At the r2SCAN level, anatase TiO2 (I41/amd) with H on 1.56% of the O sites (9.1×10²⁰ cm⁻³) (periodic array of neutral dopants, at the undoped r2SCAN lattice, no spin-orbit coupling) (remark: the same calculation in HSE06 missed its lab check) shows a theoretical band gap change of the undoped host at the same electron concentration in a jellium background of 0.042 eV, an optical effective mass of the undoped host with the same number of electrons added in a jellium background of 0.880 m0 and a bare plasma frequency ω_p of the dopant-free host with equally many electrons in jellium of 1.20 eV. At the HSE06 ΔSCF level, a Si atom (bonded to 3 Si at 2.36 to 2.51 Å; 2.1 Å from the defect's centre; 8.9 Å into the Si from the interface) at a Si vacancy (charge 0; 8.6 Å into the Si from the interface) in a stack of SiO2-on-silicon system with (110) substrate orientation (remark: atoms' shifts narrowly missed their lab check; one small model of the interface; the frozen core made Si's shifts 12% too large in test molecules) shows an E_B(Si 2p, with defect) − E_B(Si 2p, same atom without defect) of 0.11 eV. According to HSE06, the silicon-arsenic pair (Si_C–As_Si) in 4H-silicon carbide in P63mc, #186 (4H polytype, charge 0, spin 1/2, on the hexagonal site of C and the quasi-cubic site of Si, about Cs symmetry, nucleus: C with 3 Si at 1.87 to 1.88 Å and 1 As at 1.97 Å, 1.97 Å from the atom with the most spin, mean of 2 alike) (remark: this charge is never the stable one) has an isotropic ¹³C hyperfine coupling constant of 75.0 MHz, an axial component b of the carbon-13 hyperfine tensor (A∥ = a + 2b) of 9.61 MHz, a ∫(ρ↑ − ρ↓) dV over the atom's Voronoi cell of 0.115 electrons, an integrated s spin density inside the atomic PAW sphere of 0.011 electrons and a p contribution to the site's PAW-sphere spin magnetisation of 0.053 electrons. At the harmonic transition-state theory on rev-vdW-DF2 level, the reaction SiCl4* → SiCl3* + Cl* on Si-terminated MnP-type RhSi(011) (axes b < a < c) precovered with 12.6 Si per nm² (1.58 nm² surface supercell) (remark: this method missed its lab check on clean surfaces' barriers; the search may have missed a lower arrangement of the layer; the saddle is mainly another motion than the bond's breaking; may be too fast, as any rise to the separated fragments isn't counted) shows a base-10 logarithm of the forward reaction rate constant in s⁻¹ at 200 °C of 7.4, a base-10 logarithm of the forward reaction rate constant in s⁻¹ at 300 °C of 8.3, a base-10 logarithm of the forward reaction rate constant in s⁻¹ at 400 °C of 8.9 and a log10 of the reactive uptake coefficient per gas-surface collision at T = 300 °C of -3.9. At the HSE06 on r2SCAN geometries level, V-doped 3C-SiC (F-43m) with 6.25% of the Si sites substituted (3.0×10²¹ cm⁻³) (neutral dopants in a periodic supercell, lattice constants fixed at the undoped r2SCAN values, -42m site symmetry, without SOC) (remark: not checked against measurements; another form is close in energy, and other methods may prefer it) shows a spin magnetic moment per dopant atom of 1 Bohr magnetons, a local spin moment m_V of 1.00 Bohr magnetons and a magnetization on the sites adjacent to V of -0.09 Bohr magnetons. According to HSE06 ΔSCF on r2SCAN geometries, a Zn atom (with a share of the trapped electrons; neighbours O at 1.90 and 2.01 Å; nearest metal Zn at 2.38 Å; 1.88 Å from the defect) at an O vacancy (charge 0; the missing O was bonded to 4 Zn; nearest metals Zn at 1.8 Å, Zn at 1.8 Å, Zn at 1.9 Å, Zn at 3.0 Å and Ga at 3.3 Å) in amorphous Ga-Zn oxide (Ga:Zn = 1:1) (remark: not checked against measurements; a learned potential made the glass) has a ΔBE(Zn 2p) relative to the Zn mean in the defect-free film of 0.13 eV. According to r2SCAN on HSE06 geometries, the zinc-aluminum pair (Zn_Ga–Al_Ga) in wurtzite gallium(III) nitride (charge 0, spin 1/2, about C1 symmetry, nucleus: Ga with 4 N at 1.93 to 1.96 Å, 1.95 Å from the atom with the most spin, the 3rd highest in isotropic coupling's size of 3 such) (remark: the isotropic part lacks core polarization; in a test radical the isotropic part was over 25% off the all-electron value) has a ⁶⁹Ga isotropic hyperfine coupling of -72.6 MHz and a ⁶⁹Ga anisotropic hyperfine parameter b (A∥ = a + 2b) of 1.56 MHz. According to PBE0-D3(BJ) on r2SCAN+rVV10 geometries, the reaction Al-O + HBr → Al-Br + H-O of one molecule with one Al-O bond in Al2SiO5 (amorphous) (representative scissile bond of 1.81 Å, attacked Al center 4-fold coordinated by O, departing O 3-fold by Al, angled 110° and 115° from that bond) (remark: barely checked against measurements; a learned potential made the glass; other bonds change too; probably about 0.2 eV too low, to judge by coupled cluster on molecules; the search is unsure in glasses with a metal; the attacked bond doesn't fully break) has an energy of the activated complex relative to the free gas and the bare glass of 2.89 eV and an activation energy E_a from the lowest-energy pre-reaction state at the bond of 1.20 eV. According to DD-RSH-CAM, an interstitial molybdenum atom in cristobalite-like germanium diselenide in I-42d, #122 (remark: a lower state may be missing; this method missed its lab check on levels) has a luminescence band width at 300 K for capture of a hole by the defect with charge +1 of 0.25 eV. According to HSE06 ΔSCF on r2SCAN+rVV10 geometries, a C atom (in a molecule with no bond to the surface; bonded to 2 H and 2 C; one of 2 alike) of intact adsorbed (benzene)(1,3-cyclohexadiene)ruthenium on surface-hydroxylated (0001) α-Al2O3 (areal density of bridging OH = 15.3 nm⁻²) (surface concentration Γ = 0.73 nm⁻²) (remark: not checked against measurements) has a core-level C 1s binding-energy shift (relative to C bonded to 2 H and 2 C in gaseous Ru(C6H6)(chd)) of -0.71 eV. According to r2SCAN, Mo on Zr's site in monoclinic ZrO2 in P21/c (in its lowest form at each charge) (remark: the supercell may bias an open shell's anisotropy; not checked against measurements) has a sensitivity of the defect formation energy to biaxial tensile strain in the (001) plane, charge state +1, electron chemical potential at the VBM of 122 meV/% and a ∂E_form/∂ε for [100] uniaxial loading with free lateral relaxation, tensile strain positive, charge +1, Fermi energy at the VBM of 63 meV/%. At the B3LYP-D4/C-PCM level, the first transition state in the aqueous cleavage of the In-O bond of In(OH)2(H2O)-OZn(OH)(H2O)2 (a cluster model of an oxide of In, Ga, Zn or Sn, such as IGZO or ITO) by HCl (3 further explicit waters, etchant at 1 mol/L, its parts already together, a path on which the metal first binds the new group; at this point: In-Cl forms) shows a magnitude of the imaginary vibrational frequency of 57 cm-1, a forming In–Cl bond distance of 3.005 Å and an angle θ between the incipient bond and the bond to the leaving group (LG) of 76 °. According to r2SCAN, vacancy-mediated cadmium diffusion in cubic W (tungsten) in Im-3m, #229 (substitutional on the W site, paired with V_W) (remark: this method missed its lab check on differences between solutes) has an E_a for diffusion, equilibrium c_v of 4.99 eV and an E_a for diffusion at constant c_v of 1.38 eV. According to rev-vdW-DF2 + harmonic transition-state theory, O out-diffusion at the Ni/Si-terminated NiSi(010) surface (cell convention b < a < c, O, 1.7 nm⁻², most stable site with depth d ≤ 2.15 Å → most stable site on the surface) (remark: not checked against measurements; a whole plane shifted sideways, so it may depend on the slab's size; a lower route may have been missed; rough, as the saddle is mainly a motion of other atoms) has a log10 of the rate coefficient in 1/s at 200 °C of 6.5, a log10 of the rate coefficient in 1/s at 300 °C of 7.7 and a log10 of the rate coefficient in 1/s at 400 °C of 8.5. According to rev-vdW-DF2, the reaction CH3OH* → CH3* + OH* on Ir(211) precovered with 1.8 CH2CHCH2 per nm² (1.09 nm² cell) has a stretched C-O bond length in the TS geometry (bond breaking) of 2.11 Å, an abs(ν_imag) at the TS, rigid slab of 517 cm-1, a Bader charge on the adsorbate in the transition state (net) of -0.17 e and a ZPE difference between transition state and initial state of -0.12 eV. According to r2SCAN on r2SCAN+rVV10 geometries, one Ne atom in amorphous Sc2O3 (at one cell's lowest site, centred 1.94 Å from the nearest atom of the undisturbed glass, closest contact Ne to O 2.42 Å) (remark: not checked against measurements; a learned potential made the glass; bonds of the glass change) has a dissolution energy (referenced to the free gas, negative if favorable) of 0.91 eV. At the RPBE//r2SCAN+rVV10 level, a neutral Ga atom on Si's site in Br-covered Si(001)-2×1 (2.36 nm² cell) (remark: r2SCAN+rVV10 missed its lab check) shows an energy of the atom in the outermost layer relative to the ninth layer of -0.32 eV, a ΔE_seg (L9 → L2), <0 favourable of -0.09 eV, a third-layer segregation energy between the dimer rows, referenced to the ninth layer, negative if favourable of -0.21 eV, a ΔE_seg (L9 → L3, sub-dimer-row site), <0 favourable of 0.06 eV, an energy of the atom in the fourth layer between the dimer rows relative to the ninth layer of -0.13 eV and a layer-9-to-layer-4 segregation energy, beneath-dimer-row position, negative values favour segregation of 0.07 eV. At the r2SCAN+rVV10 on rev-vdW-DF2 geometries level, an ordered monolayer of the amine C12H27N (R-NH2 → RNH2*, R = dodecyl) on clean ZrN(100) surface (3.18 molecules/nm², 1 per cell) (remark: this kind of calculation missed its lab check; such changes were mostly too negative) shows a ΔWF upon coating of -1.06 eV. According to HSE06-D3(BJ)//r2SCAN+rVV10, the etch step CF4(g) → CF3 (on 1 O) + F (on 1 Ge) (CF4 breaking its C-F bond) on clean rutile-type GeO2(110) (1.07 nm² supercell) (remark: not checked against measurements; sensitive to the slab's thickness) has an activation barrier relative to the adsorbed reactants of 2.15 eV, a saddle-point energy relative to the separated-reactant asymptote of 1.86 eV, a reverse barrier of 3.22 eV and an overall reaction barrier, taken as the greatest climb from any state to one after it of 2.15 eV. According to PBEsol on HSE06 geometries, chromium incorporated on the silicon sublattice in zinc-blende Si0.5Ge0.5 (ordered alloy, charge 0, total spin 1, pseudo-Td) (remark: may be spin-contaminated) has a net spin magnetization summed over all Cr sites of 2.91 electrons, a net spin magnetization summed over all Ge sites of -0.62 electrons and a net spin magnetization summed over all Si sites of -0.29 electrons. At the CCSD(T)//ωB97X-D3(BJ) level, the gas-phase dissociative ionization e⁻ + TiCp(OMe) → TiCp + OCH3⁺ (rearranged) + 2 e⁻ (remark: not checked against measurements; a ground state's spin is unsure) shows a reaction threshold energy from thermochemistry at 0 K of 12.33 eV. According to ωB97M-V/SMD//B3LYP-D4, the second intermediate in the aqueous cleavage of the Si-Sb bond of SiF3-SbH2 (a cluster model of antimony-doped silicon) by HF2⁻ (3 further explicit waters, etchant at 1 mol/L, associative path; at this point: adduct) has a Si-Sb Wiberg bond order (bond to the leaving group) of 0.68, an intrinsic atomic orbital partial charge on the central silicon atom of 1.78 e and a leaving-antimony IAO charge of -0.15 e. According to HSE06 on r2SCAN geometries, a Zn atom (bonded to 3 O; to 4 O without the defect; 2.08 Å from the defect) at an O vacancy (charge 0; the missing O was bonded to 1 In and 3 Zn; nearest metals In at 1.8 Å, Zn at 1.9 Å, Zn at 2.1 Å, Zn at 2.7 Å and Zn at 3.7 Å) in amorphous phase of In-Ga-Zn-O with 5:1:6 cation stoichiometry (remark: such values missed their lab check; a learned potential made the glass) has a ⁶⁷Zn quadrupole coupling C_Q (eQV_zz/h) of 27.9 MHz. At the r2SCAN level, the oxygen-oxygen pair (O_N–O_N) in h-boron nitride in P63/mmc, #194 (at the measured lattice, charge -1, C1 symmetry, atom: the defect's O with the shorter distance to its nearest B, with 2 B as neighbours) shows a B–O–B bond angle of 125 °.